vdW-DF3-opt2 predicts that TlGeS [R-3m] has a formation energy per atom of -0.05 eV atom⁻¹.

r2SCAN predicts that Ti3MoAl2 [P-3m1] has a hyperbolic window width ΔE of 0.00 eV, a C*ab of 1, a color coordinate L* of 80.8, an a* (CIE 1976 L*a*b*) of -1, a CIE b* of 0.0 and a minimum principal-axis plasma energy ħω_p,min of 1.70 eV.

r2SCAN predicts that ScNiCu [Cmcm] has an electron–phonon coupling constant times mean square phonon energy (r2SCAN, including any spin–orbit correction) of 123 meV² and a logarithmic average phonon frequency ω_log in r2SCAN, including any spin-orbit correction of 16.3 meV.

Measurements on SrHBr (P4/nmm) find a density of 4.24 g/cm³ (PbFCl type). r2SCAN+rVV10 gives SrHBr [P4/nmm] a calculated density of 4.37 g/cm^3, a signed distance to the hull of all other phases (positive above) of -53 meV atom⁻¹ and a cohesion energy of 3.55 eV atom⁻¹.

BSE on r2SCAN gives SbNS2F6 [C2/m] a F K-edge XLD of 2.63 Mb and a BSE depth of the lowest-energy F K-edge XAS peak below the CBM of 2.3 eV.

r2SCAN gives PtInGe [Cmce] a cell volume per atom of 19.0 A^3/atom.

r2SCAN+rVV10 gives In3AsTe6 [P-1] a magnetic moment of 0.00 Bohr magnetons per atom.

r2SCAN gives Sc5Ru [C2/m] a formation energy per atom of -0.22 eV atom⁻¹.

DD-r2SCANH with spin-orbit coupling gives scheelite-type AgTcO4 [I41/a] a calculated E_gap of 3.16 eV.

r2SCAN gives a (20-3)-oriented WSeCl3 surface [C2/m] a surface energy per unit area of 0.04 J m⁻².

HSE06 with spin-orbit coupling where it matters, averaged at 300 K, over all directions gives rocksalt SrTe [Fm-3m] an avg. mh* at the HSE06 level of 0.52 m0.

r2SCAN gives a (210)-oriented Ag5Au4Zn2 surface [P-1] a surface energy per unit area of 0.92 J m⁻².

r2SCAN predicts that a (100)-oriented Cs6BaCl8 surface [Fm-3m] has a surface energy per unit area of 0.12 J m⁻².

r2SCAN predicts that Cs2TeO3 [P321] has a modulus of rigidity of 8 GPa and an elastic modulus of 21 GPa.

In experiments on CaSe (Fm-3m), the bulk modulus is 52 GPa (298 K, isothermal). r2SCAN+rVV10 gives zincblende CaSe a bulk modulus K of 36 GPa.

r2SCAN gives Tb2Ni3Si5 [Ibam] (remark: 4f levels left out) a calculated E_gap of 0.00 eV.

Boltzmann equation in r2SCAN gives zircon-type YAsO4 a coherence fraction κC/(κP + κC) at 300 K from r2SCAN BTE calculations of 3.33 %, a highest-to-lowest directional ratio of lattice thermal conductivity κl at 300 K obtained by solving the BTE with r2SCAN force constants of 1.62, a lattice thermal conductivity along the least conductive direction at 300 K (BTE, r2SCAN) of 11.11 W m-1 K-1, a mean relative phonon linewidth at 300 K (BTE, r2SCAN) of 1.23 % and a direction-averaged lattice contribution to the thermal conductivity at 300 K from Boltzmann transport theory at the r2SCAN level of 13.40 W m-1 K-1.

r2SCAN+rVV10 gives Be5Te3Se2 [C2] a bulk modulus K of 68 GPa.

r2SCAN gives Sr3AsP [P21/c] a bulk modulus K of 36 GPa.

Meep, on r2SCAN gives Cr2TiS4 [C2/m] a wire grid polarizer contrast ratio at 365 nm of 19.0 dB and an optical transmission through the wire-grid polarizer (WGP) at 365 nm of 70 %.

an optimally tuned hybrid (PBE-based, with a spin-orbit correction) predicts that La3BiO7 [Cmcm] has an excess of the minimum direct energy gap over Eg as predicted by the optimally tuned hybrid of 0.25 eV.

Experimentally, Ga0.25Al0.75As (alloy, F-43m) has a band gap of 2.0 eV (300 K, indirect, Schottky barrier photoresponse). G0W0 with spin-orbit coupling gives GaAl3As4 [P-43m] a calculated E_gap of 2.07 eV.

In experiments on TaN (P-62m), the density is 14.1 g/cm³ (hexagonal, directly measured, not X-ray density) and the cohesive energy is 7.8 eV per atom (hexagonal, atomization enthalpy at 298 K, thermochemical cycle). r2SCAN gives epsilon-TaN [P-62m] a calculated density of 14.25 g/cm^3, a signed distance to the hull of all other phases (positive above) of -107 meV atom⁻¹, a cohesion energy of 7.69 eV atom⁻¹ and a density of states at the Fermi level of 0.08 per eV per atom.

r2SCAN+rVV10 predicts that AgAlTeS [Cc] has a calculated density of 4.85 g/cm^3, a signed distance to the hull of all other phases (positive above) of 60 meV atom⁻¹ and a cohesion energy of 3.73 eV atom⁻¹.

HSEsol gives Tl2CdSnTe4 [I-42m] a calculated smallest valence-to-conduction band separation at the same k-point of 0.81 eV, a calculated band gap in the presence of spin-orbit coupling of 0.58 eV, a calculated density of 7.50 g/cm^3 and a signed distance to the hull of all other phases (positive above) of -18 meV atom⁻¹.

r2SCAN+rVV10 predicts that tetradymite (Bi2Te2S) [R-3m] (remark: without LO-TO splitting) has a highest phonon wavenumber at q = 0 (without LO–TO splitting) of 203 cm⁻¹.

HSE06 gives MgCdSn2As4 [I-4] a calculated E_gap of 0.78 eV.

HSE06+D3 predicts that chalcopyrite BeGeP2 has a magnetic moment of 0.00 Bohr magnetons per atom.

rev-vdW-DF2 gives W3MoS8 [P-6m2] a cell volume per atom of 18.0 A^3/atom.

r2SCAN predicts that SnTaS2 [P63/mmc] has a magnetic moment of 0.00 Bohr magnetons per atom.

r2SCAN, with independent particles predicts that Y4Ni2InSi4 [C2/m] has an extinction coefficient k of the film at 365 nm of 2.52 and a film RI at 365 nm of 2.68.

anisotropic Eliashberg theory in r2SCAN predicts that CuIn2Se4 [Fd-3m] has a Tc within anisotropic Migdal-Eliashberg theory at the r2SCAN level of 0.0 K.